fluorinated monoclinic ZrO2(-111), with 18.0 F per nm², surface O atom (bonded to 3 Zr; 1.9 Å below the surface's top heavy atom; one of 3 alike) by r2SCAN+rVV10 (remark: the surface is metastable, as it has a lower form) => minimum O–Zr bond length 1.97 Å, distance from O to its farthest bonded Zr neighbor 2.16 Å